Cu (Fm-3m), adsorbed atomic F on the (100) surface, unreconstructed, with the step along [011], on the vicinal (9 -1 1) surface with terraces 11.4 Å wide, one F per 7.6 Å of step, with F in the terrace's middle, bonded to 2 Cu of the terrace by r2SCAN+rVV10 on rescaled PBEsol geometries (remark: not checked against measurements) => energy relative to the most stable terrace site 0.05 eV